Calculated properties

compound & symmetry & functional & result \\
\hline
calcium tetrafluoroborate (Ca(BF4)2) & R-3, no. 148 & r2SCAN+rVV10 & me* 3.90 m_0 \\
AgNa3O2 & Ibam, no. 72 & r²SCAN & average Na Bader charge 0.84 e; average Ag Bader charge 0.26 e; average O Bader charge -1.39 e \\
Cs2CuO4Pd & Amm2, no. 38 & r2SCAN+U & computed band gap Eg 0.00 eV \\
Br5Ca2Cs3I2 & I4/mmm, no. 139 & r2SCAN+rVV10 & volume 40.2 Å³ per atom \\